At the DFT (r2SCAN) level, Cs3Mn3InAsF9 (P-421m) shows a shear modulus of 31 GPa and a Young's modulus of 79 GPa.
When TiO (fcc, Fm-3m) is measured, the density is 4.95 g/cm³. At the r2SCAN+U level, TiO (P-62m) (no spin) shows a density of 5.12 g/cm³ and a states at Fermi level of 0.091 per eV per atom.